According to TASK, an O vacancy in the near-interface region of amorphous Al₂O₃ on (001)-oriented bixbyite In₂O₃ (within a-Al₂O₃, 4.0 Å beyond interface 1, first shell of 3 Al) (remark: one site in one model; shallow levels aren't counted; includes a wider rearrangement of the stack; a lower structure may be missing) has a stable charge across the gap of bixbyite In2O3 of 2 e.